First-principles data

compound  space group  system  functional  remark  work function φ [eV]
tetragonal NpIr2Si2  P4/nmm, tetragonal  (100) slab, 4.1 Å thick  DFT-r2SCAN  not the ground state  3.55
FeAl5  Pmma  (001) surface, 13.9 Å film  DFT-PBEsol  -  4.32